DFT results

* orthorhombic Ag₂SO₄ (011)/rhombohedral NaHoS₂ (101̄4) interface: r²SCAN+rVV10 work of separation 0.985 J/m², shortest distance across 2.20 Å, interface dipole 0.651 eV
* cubic HoHg (100)/hexagonal Ti₂AlC (0001) interface, lattice match 2: r²SCAN+rVV10 work of separation 3.29 J/m², shortest distance across 2.73 Å, contact potential -0.459 eV